Simulation summary

- Co3In3P4 (P1): r²SCAN+rVV10 density 6.13 g/cm³, energy above competing phases 60 meV/atom, cohesive energy 4.04 eV/atom, states at Fermi level 0.26 per eV per atom